Computed values

Al2GeO5 (space group Cmcm) | PBEsol | hole effective mass (harmonic mean over directions): 2.240 m_e | shear modulus (VRH average): 102.9 GPa | VRH-averaged elastic modulus E: 264.2 GPa | Poisson's ratio νH in the Hill approximation: 0.284 | longitudinal acoustic velocity (polycrystalline average): 8.900 km/s
AgAlSiSe4 (space group I-4) | TASK | hole effective mass (harmonic mean over directions): 0.981 m_e
Zn2OS (space group I-42d) | WC | hole effective mass (harmonic mean over directions): 0.436 m_e
H3CdSI3 (space group P1), sheet, 2 layers thick | LDA | hole effective mass (harmonic mean over directions): 1.355 m_e